A neutral vacant oxygen site in KMnCO3F (space group P-6c2) (supercell of 42 atoms) was studied in r²SCAN (remark: not the ground state), where its net spin moment of the cell equals 30 μB and its largest spin moment on one atom equals 4.370 μB.
Within r2SCAN+D3(BJ), vanadium incorporated on the indium sublattice in chalcopyrite AISe (space group I-42d) (substitution level 1/8) is found to have a net spin moment of the cell of 2 μB and a largest spin moment on one atom of 1.878 μB.
Within r2SCAN+rVV10, tin incorporated on the indium sublattice (site 2 of 3) in indium gallium selenide (In3GaSe4) (space group R3m) (substitution level 1/12) (remark: doubtful: the moment doesn't fit the electron count, so bands are partly filled on this k-mesh) is found to have a net spin moment of the cell of 0.703 μB and a largest spin moment on one atom of 0.098 μB.
Lead incorporated on the gallium sublattice (next to 4 P) in Ga3Al4P6As (space group R3m) (substitution level 1/9) was studied in HSE (remark: doubtful), where its net spin moment of the cell equals 1 μB.
Within r2SCAN+rVV10, a neutral native bismuth interstitial in iron bismuth fluoride (FeBi2F8) (space group C2/m) (supercell of 33 atoms) is found to have a net spin moment of the cell of 13 μB and a largest spin moment on one atom of 3.616 μB.
Lithium incorporated on the cadmium sublattice in α-cadmium diphosphide (substitution level 1/8) was studied in r2SCAN+rVV10 (remark: doubtful), where its net spin moment of the cell equals 0.036 μB and its largest spin moment on one atom equals 0.004 μB.
A neutral vacant magnesium site in rubidium magnesium antimonide (RbMgSb) (space group P4/nmm) (supercell of 48 atoms) was studied in r²SCAN, where its net spin moment of the cell equals 1.998 μB and its largest spin moment on one atom equals 0.195 μB.
Gallium incorporated on the molybdenum sublattice in scheelite-type barium molybdate(VI) (substitution level 1/8) was studied in GGA-PBEsol, where its net spin moment of the cell equals 3 μB and its largest spin moment on one atom equals 0.588 μB.
Within GGA-PBEsol, a neutral vacant nitrogen site in CsCdN3O6 (space group R3) (supercell of 33 atoms) is found to have a net spin moment of the cell of 1 μB and a largest spin moment on one atom of 0.357 μB.
A neutral F vacancy (site 1 of 3) in CsY2F7 (space group Cmmm) (40-atom cell) was studied in r²SCAN, where its net spin moment of the cell equals 1 μB and its largest spin moment on one atom equals 0.056 μB.
Within r2SCAN+rVV10, Pb substituting for In (next to 1 As and 3 P) in In2GaP2As (space group Cm) (1 in 12) (remark: doubtful) is found to have a net spin moment of the cell of 0.223 μB and a largest spin moment on one atom of 0.029 μB.
Copper incorporated on the tin sublattice in Pb6Sn2S7Se (space group Pmmm) (substitution level 1/4) was studied in HSE (remark: doubtful), where its net spin moment of the cell equals 0.000 μB and its largest spin moment on one atom equals 0.000 μB.